First-principles data

The reaction O-SbBr2* + H2O → O-SbBr(OH)* + HBr (co-reactant's ligand exchange; following O-H* + SbBr3 → O-SbBr2* + HBr; the grafted Sb is bonded to one O of the surface) on α-cristobalite SiO2(101) with 4.9 Q3 silanols (single Si-OH) per nm² (1.63 nm² slab cell) was studied in r²SCAN+rVV10 (remark: not checked against measurements), where its binding energy before reaction (negative if bound) equals -0.76 eV, its reaction energy from separated reactants to separated products equals 0.52 eV, its reaction energy to the adsorbed product state, referenced to the separated reactants, before desorption equals 0.16 eV and its energy of desorption of the gaseous product equals 0.36 eV.